NiRuGe$_{2}$ in Fm$\bar{3}$m, cubic / PET-OMat-S (machine-learned potential) / formation energy per atom 0.0 eV atom⁻¹
NiFeHfSi$_{2}$ in I$\bar{4}$m2, tetragonal, -2.4% uniaxial strain along [001], other dimensions held / DFT-r2SCAN / mean nearest-neighbour (NN) spacing 2.345 Å / shortest Si nearest-neighbour distance 2.216 Å / longest Si–X distance (X = first-shell neighbor) 2.276 Å
LiAgZn2 in Fm-3m / DFT (LDA) / DOS within ~0.2 eV of E$_{F}$ 0.260 states/eV per atom / ⟨v$_{F}$⟩ 12.34 10⁵ m/s
AuLaO$_{2}$ in R$\bar{3}$m, rhombohedral / DFT-HSE06 / average volume per atom 19 Å^3/atom
Au$_{3}$PS$_{4}$ in Pmn2$_{1}$, orthorhombic / DFT-HSE06 / formation energy per atom -0.1 eV atom⁻¹
In$_{4}$P$_{2}$AsSb in P3m1, trigonal, at 4 GPa / DFT-PBEsol / frequency of the lowest Γ-point optical mode (negative values denote imaginary frequencies) 22.04 1/cm
HgPtF6 in R-3 / DFT-r2SCAN / frequency of the lowest Γ-point optical mode (negative values denote imaginary frequencies) 99.24 1/cm / average ε$_{∞}$ 3.323 / mean long-wavelength refractive index 1.823 / extraordinary minus ordinary refractive index 0.072
In6Bi3Pt in Cm / DFT-HSE06 / DOS within ~0.4 eV of E$_{F}$ 0.387 states/eV per atom
SnHfS$_{4}$ in I$\bar{4}$, tetragonal / DFT-PBEsol / Debye temperature derived from elastic moduli 136.8 K
ScGaAl2N4 in Cm / DFT-PBEsol / incompressibility 179 GPa
SiC in Imm2, orthorhombic, at 2 GPa / B3LYP / calculated band-gap energy 1.8 eV; vs expt.: SiC (phase not stated) at ambient pressure: band gap = 2.3 eV (298 K, one of two polymorphs)
Ba2AlIn3O8 in P3 / PBEsol+D3(BJ) / formation energy per atom -2.2 eV atom⁻¹
MgPb$_{3}$Se$_{4}$ in P4/mmm, tetragonal / HISS / calculated min. direct gap 0.798 eV / harmonic mean of the directional hole effective masses 0.117 mₑ
Lu$_{4}$PAsBiSb in P2/m, monoclinic, on the lattice of Sc4PAsBiSb / DFT-PBEsol / DOS within ~0.2 eV of E$_{F}$ 0.208 states/eV per atom
SnHf$_{2}$Se$_{6}$ in P$\bar{3}$m1, trigonal, +1% biaxial strain in the (0001) plane / HSE06+D3 / calculated band-gap energy 1.3 eV
Zn$_{4}$HgSTe$_{4}$ in R3m, rhombohedral / DFT-HSE06 / calculated min. direct gap 0.702 eV